VTi3O8 in P-4m2 by rSCAN -> net moment 0.08 μB per atom
Co3Au3Sn2 in Amm2, -3% uniaxial strain along [100] by PBEsol -> net moment 0.51 μB per atom